First-principles data

hexagonal Gd2O3 | DFT-PBEsol | GH 49.49 GPa | Hill Young's modulus EH 133.3 GPa | elastic modulus C11 246.1 GPa | elastic modulus C12 144.2 GPa | elastic modulus C13 99.39 GPa | elastic modulus C33 170.0 GPa; vs experiment: Gd2O3 (monoclinic, C2/m): shear modulus 58 GPa (polycrystal, 293 K, zero porosity, read from graph); Gd2O3 (phase not stated): Young's modulus 124 GPa (ceramic, containing about 2% Tb, sintered at 1500 C)
beta-Si3N4 | DFT-PBE | GH 120.6 GPa | Hill Young's modulus EH 308.8 GPa | elastic modulus C11 404.0 GPa | elastic modulus C12 181.7 GPa | elastic modulus C13 104.7 GPa; vs experiment: shear modulus 120 GPa (ceramic, 298 K, hot-pressed with MgO sintering aid), Young's modulus 317 GPa (ceramic, hot-pressed with MgO additive), C11 433 GPa (β, single crystal), C12 195 GPa (β, single crystal), C13 120 GPa (β, single crystal, single-crystal grains in sintered ceramic)
rhombohedral Ga2O3 [R-3], same cell size and shape as Al2O3 | CHGNet 0.3.0 (machine-learned potential) | GH 85.14 GPa | Hill Young's modulus EH 233.6 GPa | elastic modulus C11 489.3 GPa | elastic modulus C12 303.1 GPa | elastic modulus C13 226.8 GPa | elastic modulus C33 336.4 GPa; vs experiment: unstrained Ga2O3 (β, C2/m): shear modulus 88 GPa (298 K, Voigt average of measured single-crystal stiffnesses), Young's modulus 261 GPa (single crystal, nanomechanical resonators)
TiNiCuLi [P4mm] | MACE-MPA-0 (machine-learned potential) (remark: doubtful: it relaxed to a cell whose proportions differ from the given one's by over 8%) | GH 20.88 GPa | Hill Young's modulus EH 54.95 GPa | elastic modulus C11 65.62 GPa | elastic modulus C12 35.84 GPa | elastic modulus C13 46.42 GPa | elastic modulus C33 58.95 GPa
rhombohedral PbFe2HfO6 [R3] | SevenNet-l3i5 (machine-learned potential) | GH 48.00 GPa | Hill Young's modulus EH 127.3 GPa | elastic modulus C11 231.1 GPa | elastic modulus C12 116.3 GPa | elastic modulus C13 68.35 GPa | elastic modulus C33 161.5 GPa
LiAlF4 [P-43m] | PET-MAD-S 1.6 (machine-learned potential) | GH 23.46 GPa | Hill Young's modulus EH 60.52 GPa | elastic modulus C11 63.47 GPa | elastic modulus C12 40.20 GPa | elastic modulus C44 37.39 GPa | Poisson's ratio from the Hill-averaged bulk and shear moduli 0.290
tetragonal Fe3Pd2 [P4/mmm] | SevenNet-l3i5 (machine-learned potential) | GH 49.83 GPa | Hill Young's modulus EH 137.8 GPa | elastic modulus C11 265.0 GPa | elastic modulus C12 125.5 GPa | elastic modulus C13 181.7 GPa | elastic modulus C33 287.6 GPa
cubic AlN [F-43m] | PET-OMAD-S (machine-learned potential) | GH 114.3 GPa | Hill Young's modulus EH 286.7 GPa | elastic modulus C11 282.2 GPa | elastic modulus C12 149.8 GPa | elastic modulus C44 164.9 GPa; vs experiment: AlN (P63mc): shear modulus 128 GPa (isotropic average), Young's modulus 345 GPa (298 K)
trigonal HgZnSe2 [P3m1] | Stillinger-Weber (force field) | GH 22.50 GPa | Hill Young's modulus EH 59.87 GPa | elastic modulus C11 100.4 GPa | elastic modulus C12 47.18 GPa | elastic modulus C13 38.57 GPa | elastic modulus C33 84.49 GPa
monoclinic Ti4Nb4Si5Ge3 [Pm] | PET-OMat-S (machine-learned potential) | GH 53.29 GPa | Hill Young's modulus EH 140.9 GPa | Poisson's ratio from the Hill-averaged bulk and shear moduli 0.322 | longitudinal sound velocity vl (polycrystalline) 5.831 km/s | transverse sound velocity vt of the polycrystalline aggregate 2.987 km/s | Debye temperature from elastic constants 395.2 K
kappa-Co3AlC [Pm-3m] | DFT-PBE | GH 115.6 GPa | Hill Young's modulus EH 297.7 GPa | elastic modulus C11 454.4 GPa | elastic modulus C12 123.6 GPa | elastic modulus C44 90.63 GPa | Poisson's ratio from the Hill-averaged bulk and shear moduli 0.288
cubic Ti4Co7Al6 [Im-3m] | MACE-MPA-0 (machine-learned potential) | GH 55.90 GPa | Hill Young's modulus EH 149.9 GPa | elastic modulus C11 205.5 GPa | elastic modulus C12 132.2 GPa | elastic modulus C44 74.23 GPa | Poisson's ratio from the Hill-averaged bulk and shear moduli 0.341
cubic SnOS [P2_13] | CHGNet 0.3.0 (machine-learned potential) | GH 35.51 GPa | Hill Young's modulus EH 95.80 GPa | elastic modulus C11 151.4 GPa | elastic modulus C12 82.63 GPa | elastic modulus C44 36.28 GPa | Poisson's ratio from the Hill-averaged bulk and shear moduli 0.349
rhombohedral ZrTaNb2N4 [R-3m] | MACE-MPA-0 (machine-learned potential) | GH 72.61 GPa | Hill Young's modulus EH 202.3 GPa | elastic modulus C11 419.9 GPa | elastic modulus C12 237.7 GPa | elastic modulus C13 296.1 GPa | elastic modulus C33 346.2 GPa
tetragonal TiTaAl2 [P4/mmm] | PET-OMat-S (machine-learned potential) | GH 68.92 GPa | Hill Young's modulus EH 175.5 GPa | elastic modulus C11 262.6 GPa | elastic modulus C12 42.13 GPa | elastic modulus C13 97.28 GPa | elastic modulus C33 167.9 GPa
NaHTeO4 [P21/c] | MACE-MPA-0 (machine-learned potential) | GH 11.66 GPa | Hill Young's modulus EH 29.22 GPa | Poisson's ratio from the Hill-averaged bulk and shear moduli 0.253 | longitudinal sound velocity vl (polycrystalline) 3.223 km/s | transverse sound velocity vt of the polycrystalline aggregate 1.854 km/s | Debye temperature from elastic constants 248.1 K
zinc-blende CdS [F-43m] | DFT (r2SCAN) | GH 17.06 GPa | Hill Young's modulus EH 46.85 GPa | elastic modulus C11 73.66 GPa | elastic modulus C12 55.35 GPa | elastic modulus C44 25.85 GPa; vs experiment: CdS (hexagonal, P63mc): shear modulus 15 GPa (polycrystal, 293 K), Young's modulus 42 GPa (polycrystal, 293 K)
orthorhombic InAlPSb [Pmm2], same cell size and shape as InGaPSb | DFT-PBE | GH 28.87 GPa | Hill Young's modulus EH 73.13 GPa | Poisson's ratio from the Hill-averaged bulk and shear moduli 0.267 | longitudinal sound velocity vl (polycrystalline) 4.569 km/s | transverse sound velocity vt of the polycrystalline aggregate 2.577 km/s
CaMgNH [I41md] | PBE+D3(BJ) | GH 58.95 GPa | Hill Young's modulus EH 139.2 GPa | elastic modulus C11 184.1 GPa | elastic modulus C12 39.37 GPa | elastic modulus C13 32.44 GPa
InGaSbAs [P3m1] | DFT-PBE (remark: doubtful) | GH 23.84 GPa | Hill Young's modulus EH 61.07 GPa | elastic modulus C11 78.85 GPa | elastic modulus C12 37.99 GPa | elastic modulus C13 21.10 GPa | elastic modulus C33 99.90 GPa
monoclinic Y2Sc3N5 [C2/m] | PET-OMAD-S (machine-learned potential) | GH 137.5 GPa | Hill Young's modulus EH 327.7 GPa
Ge3Sn3N8 [Pm] | PET-MAD-S 1.6 (machine-learned potential) | GH 46.17 GPa | Hill Young's modulus EH 121.6 GPa | Poisson's ratio from the Hill-averaged bulk and shear moduli 0.317 | hardness (Vickers, empirical estimate) 6.971 GPa | longitudinal sound velocity vl (polycrystalline) 5.520 km/s | transverse sound velocity vt of the polycrystalline aggregate 2.856 km/s
cubic PbHfO3 [Pm-3m] | PBEsol+U | GH 93.16 GPa | Hill Young's modulus EH 238.8 GPa | elastic modulus C11 362.6 GPa | elastic modulus C12 92.34 GPa | elastic modulus C44 72.34 GPa
hexagonal TlBiS2 [P6_3/mmc] | SevenNet-0 (machine-learned potential) | GH 13.59 GPa | Hill Young's modulus EH 36.18 GPa | elastic modulus C11 57.47 GPa | elastic modulus C12 27.93 GPa | elastic modulus C13 25.68 GPa | elastic modulus C33 48.73 GPa